[vdW-DF-C09] ordered La2FeAl0.5Ga0.5C in I4/mmm (remark: doubtful: it includes the strain energy of another functional's geometry): enthalpy of mixing ΔH_mix from the P4/mmm end members La2FeGaC and La2FeAlC = 1.515 meV per atom